Formula, Symmetry, Method, Remark, K/μ, Speed of sound (longitudinal) [km/s], Transverse sound velocity [km/s], Mean sound velocity v_m [km/s], Debye temperature [K], Minimum phonon thermal conductivity [W m-1 K-1]
Y3Fe4B4C3, I4/mmm, r²SCAN, "metallic, and in good metals electrons carry most of the heat", 1.39, 6.55, 3.97, 4.39, 570, 1.5